{"compound": "a-Ga-Zn-O (cation ratio Ga:Zn = 2:1)", "system": "O atom (neighbours Ga at 1.88 Å (which has 3 O), Ga at 1.89 Å (4 O), Zn at 2.09 Å (4 O); 3.22 Å from the defect) at an O vacancy (charge +1; the missing O was bonded to 2 Ga and 1 Zn; nearest metals Ga at 1.9 Å, Zn at 2.3 Å, Ga at 2.4 Å, Ga at 2.9 Å and Ga at 3.3 Å)", "method": "r2SCAN", "remark": "not checked against measurements; a learned potential made the glass; this form is never the stable one in HSE06", "isotropic ¹⁷O hyperfine coupling [MHz]": -29.6, "principal ¹⁷O hyperfine value (smallest in size) [MHz]": -18.8, "principal ¹⁷O hyperfine value (middle in size) [MHz]": -19.2, "principal ¹⁷O hyperfine value (largest in size) [MHz]": -50.9}
{"compound": "bond scission of adsorbed CH3C(CH3)NH2 that gives CH3C(CH2)NH2* and H* on rhodium (111)", "method": "RPBE//rev-vdW-DF2", "remark": "not checked against measurements", "reaction energy (each species adsorbed separately) [eV]": -0.07}
{"compound": "gaseous CuF2", "system": "name: copper difluoride", "method": "binary-encounter-Bethe (BEB) theory on Hartree-Fock orbitals with an ωB97M-V threshold", "remark": "not checked against measurements; Hartree-Fock's electronic state may differ from DFT's", "peak total electron-impact ionization cross section [Å²]": 4.93, "electron energy at the peak of the ionization cross section [eV]": 126}
{"compound": "reaction chain-C6* → 2 CCC* on Al-terminated γ-TiAl(110)", "system": "chain-C6: a chain of bare carbon atoms", "method": "r2SCAN+rVV10//rev-vdW-DF2", "remark": "not checked against measurements; the slab's lower magnetic state isn't used", "reaction energy (each species adsorbed separately) [eV]": -0.69}